{"compound": "Mo3Ni2AgAl15", "space_group": "Cm", "method": "EAM (force field)", "remark": "doubtful: it relaxed to a cell whose proportions differ from the given one's by over 8%", "wavenumber of the lowest-lying optical phonon at the Brillouin zone centre (negative if imaginary) [cm-1]": 36.09}
{"compound": "LaHfPO6", "space_group": "P312", "method": "MACE-MPA-0 (machine-learned potential)", "wavenumber of the lowest-lying optical phonon at the Brillouin zone centre (negative if imaginary) [cm-1]": 94.55}
{"compound": "PdSiTe", "space_group": "#29", "method": "DFT (PBEsol)", "wavenumber of the lowest-lying optical phonon at the Brillouin zone centre (negative if imaginary) [cm-1]": 85.47}
{"compound": "AsErNi", "space_group": "#216", "method": "hybrid DFT (HSE06)", "wavenumber of the lowest-lying optical phonon at the Brillouin zone centre (negative if imaginary) [cm-1]": 177.9}
{"compound": "Co4HfZr", "space_group": "#164", "method": "DFT (PBEsol)", "wavenumber of the lowest-lying optical phonon at the Brillouin zone centre (negative if imaginary) [cm-1]": 77.81}
{"compound": "Al3As5In4N2", "space_group": "#160", "method": "PET-OMat-S (machine-learned potential)", "wavenumber of the lowest-lying optical phonon at the Brillouin zone centre (negative if imaginary) [cm-1]": -36.19}
{"compound": "C3PZr4", "space_group": "#166", "method": "DFT (PBEsol)", "wavenumber of the lowest-lying optical phonon at the Brillouin zone centre (negative if imaginary) [cm-1]": 121.6}
{"compound": "AlIn4P2Sb3", "space_group": "#44", "method": "SOGGA", "wavenumber of the lowest-lying optical phonon at the Brillouin zone centre (negative if imaginary) [cm-1]": 26.84}
{"compound": "Ta4VW5", "space_group": "#123", "method": "PET-OMat-S (machine-learned potential)", "wavenumber of the lowest-lying optical phonon at the Brillouin zone centre (negative if imaginary) [cm-1]": 36.06}
{"compound": "BiOSbZn", "space_group": "#129", "method": "MACE-MPA-0 (machine-learned potential)", "wavenumber of the lowest-lying optical phonon at the Brillouin zone centre (negative if imaginary) [cm-1]": 21.22}
{"compound": "layered LiCrO2", "space_group": "R-3m", "system": "+1.6% uniaxial strain along [0001], other dimensions held", "method": "MACE-MPA-0 (machine-learned potential)", "remark": "not the ground state", "wavenumber of the lowest-lying optical phonon at the Brillouin zone centre (negative if imaginary) [cm-1]": 135.9}
{"compound": "C2H6O6", "space_group": "P21/c", "system": "at 6 GPa", "method": "r2SCAN+D3(BJ)", "wavenumber of the lowest-lying optical phonon at the Brillouin zone centre (negative if imaginary) [cm-1]": 58.47}
{"compound": "CdS3Se2Zn4", "space_group": "#119", "method": "DFT (PBEsol)", "wavenumber of the lowest-lying optical phonon at the Brillouin zone centre (negative if imaginary) [cm-1]": 39.16}
{"compound": "BeSeTeZn", "space_group": "#25", "system": "biaxially strained by -2% in the (010) plane", "method": "DFT (r2SCAN)", "wavenumber of the lowest-lying optical phonon at the Brillouin zone centre (negative if imaginary) [cm-1]": 84.83, "mean electronic dielectric constant ε_∞": 6.778, "isotropically averaged refractive index n(λ → ∞)": 2.603}
{"compound": "Zr2CoAu3", "space_group": "P4mm", "method": "MACE-MPA-0 (machine-learned potential)", "wavenumber of the lowest-lying optical phonon at the Brillouin zone centre (negative if imaginary) [cm-1]": 60.20}
{"compound": "C2H3AuClN", "space_group": "P21/m", "system": "at 1 GPa", "method": "rVV10", "wavenumber of the lowest-lying optical phonon at the Brillouin zone centre (negative if imaginary) [cm-1]": 26.68}
{"compound": "BaNbO6PbTa", "space_group": "#216", "method": "MACE-MPA-0 (machine-learned potential)", "wavenumber of the lowest-lying optical phonon at the Brillouin zone centre (negative if imaginary) [cm-1]": 51.50}
{"compound": "Co2Cu2Ni", "space_group": "#166", "method": "SevenNet-0 (machine-learned potential)", "wavenumber of the lowest-lying optical phonon at the Brillouin zone centre (negative if imaginary) [cm-1]": 48.82}
{"compound": "GaIn3P3Sb", "space_group": "#38", "method": "DFT (PBEsol)", "wavenumber of the lowest-lying optical phonon at the Brillouin zone centre (negative if imaginary) [cm-1]": 46.96}
{"compound": "AlNaSe2", "space_group": "#122", "method": "DFT (PBEsol)", "wavenumber of the lowest-lying optical phonon at the Brillouin zone centre (negative if imaginary) [cm-1]": 55.00, "mean electronic dielectric constant ε_∞": 4.869, "isotropically averaged refractive index n(λ → ∞)": 2.207, "birefringence Δn (n_e − n_o)": -0.005}
{"compound": "Ga4GePb4S12", "space_group": "#114", "system": "biaxially strained by +1.2% in the (001) plane", "method": "PET-OMAD-S (machine-learned potential)", "wavenumber of the lowest-lying optical phonon at the Brillouin zone centre (negative if imaginary) [cm-1]": 26.10}
{"compound": "TaZr4W5", "space_group": "P4/mmm", "method": "DFT (PBEsol)", "wavenumber of the lowest-lying optical phonon at the Brillouin zone centre (negative if imaginary) [cm-1]": 34.79}
{"compound": "Au2Sb3", "space_group": "#194", "method": "DFT (r2SCAN)", "wavenumber of the lowest-lying optical phonon at the Brillouin zone centre (negative if imaginary) [cm-1]": 19.08}
{"compound": "Au2CuPd3Sn8", "space_group": "#6", "method": "PET-OMat-S (machine-learned potential)", "wavenumber of the lowest-lying optical phonon at the Brillouin zone centre (negative if imaginary) [cm-1]": 27.04}